{"compound": "Ce2VWN6", "space_group": "P21/c", "method": "DFT-r2SCAN", "plasma frequency [eV]": 2.77, "rms Fermi velocity [×10⁵ m/s]": 3.22, "resistivity times mean free path [×10⁻¹⁶ Ω m²]": 21.0, "lowest plasma frequency [eV]": 2.66, "highest plasma frequency [eV]": 2.87, "resistivity times mean free path along best axis [×10⁻¹⁶ Ω m²]": 19.8}
{"compound": "Ni6SiTe2", "space_group": "I4mm, #107", "method": "DFT-r2SCAN", "volume [Å³ per atom]": 14.1}
{"compound": "Sb4O5F2", "space_group": "P21/c", "method": "r²SCAN+rVV10", "formation energy [eV per atom]": -1.67}
{"compound": "Ca4Cu3Ag", "space_group": "Pmm2, #25", "method": "DFT-r2SCAN", "mean Bader charge (Ca) [e]": 1.31, "mean Bader charge (Cu) [e]": -1.27, "mean Bader charge (Ag) [e]": -1.44}